Calculated properties

| Crystal | Space group | Functional | λ at the reflectance dip [nm] | Minimum reflectance of the dip [%] |
|---|---|---|---|---|
| La₂Pd₂Ga | C2/m, no. 12 | DFT-r2SCAN | 440 | 41 |
| Na2LiAs2 | C2/m | DFT-r2SCAN | 690 | 14 |
| Mg₃SnN | Pm-3m, no. 221 | DFT-r2SCAN | 630 | 20 |
| MgZr₄Co₅ | P4/mmm, no. 123 | DFT-r2SCAN | 690 | 48 |
| YMg8Ni4 | I4/mmm | DFT-r2SCAN | 600 | 54 |
| BaAu₂BiP | P2₁/m, no. 11 | r2SCAN+rVV10 | 690 | 41 |
| La₅YN₅ | C2/m, no. 12 | DFT-r2SCAN | 690 | 16 |
| TiSiS | P4/nmm, no. 129 | DFT-r2SCAN | 470 | 46 |
| BaNiP | Cmce | DFT-r2SCAN | 510 | 32 |
| Hf₃TiAs₂P₂ | P3m1, no. 156 | DFT-r2SCAN | 400 | 41 |
| Sr2MgIr | R3m | r2SCAN+rVV10 | 510 | 42 |
| Ba3Ag2Sn4 | C2/m | DFT-r2SCAN | 450 | 39 |
| La₂YGa₂ | P4/mbm, no. 127 | DFT-r2SCAN | 600 | 44 |
| La₂CuPN | P2₁/m, no. 11 | DFT-r2SCAN | 580 | 29 |
| Sr2Pd6InSi | C2/m | DFT-r2SCAN | 740 | 48 |
| V₃Mo₃Ru | P2₁/m, no. 11 | DFT-r2SCAN | 420 | 59 |